Simulation summary

Crystal; Space group; System; Theory; Remark; Result
HCl; Pnma; at 3 GPa; rev-vdW-DF2; -; directionally averaged hole effective mass (harmonic mean) 1.113 m₀
RbAgF6; R-3; -; PBEsol; -; min. optical phonon freq. at Γ (imag. as negative) 66.36 1/cm
tetragonal Co₄PtAl₃; #99; -; MS1; doubtful: it includes the strain energy of another functional's geometry; E_f -0.44 eV/atom
GeTeF6; R-3; at 5 GPa; LDA; -; directionally averaged hole effective mass (harmonic mean) 0.491 m₀
rhombohedral ordered LaAs₀.₅Sb₀.₅; #166; -; PBEsol; -; volume 30.9 Å³ per atom
monoclinic NbPtS₂Se₂; #6; under 3 GPa; LDA; -; computed bandgap 0.00 eV
L12 Ag₃In; -; -; r²SCAN; without LO-TO splitting; top zone-centre optical mode 148 1/cm
monoclinic Cu₂SiS₃; #9; (001)-plane biaxial strain: +1.5%; HSE12; -; CBM effective mass 0.27 m₀
Mg2Zn2SSe3; P-421m; -; LDA; -; computed bandgap 1.94 eV
MgHg2Te3; Cmc21; -; PET-MAD-S 1.6+D3(BJ) (machine-learned potential); -; min. optical phonon freq. at Γ (imag. as negative) 19.17 1/cm
trigonal V₂Ti₄C₃N₃; #156; -; r²SCAN; -; bulk elastic modulus 264 GPa
triclinic C₁₂H₄I₄O₂S₄; #2; -; r2SCAN+D3(BJ)-ATM; -; E_f 0.02 eV/atom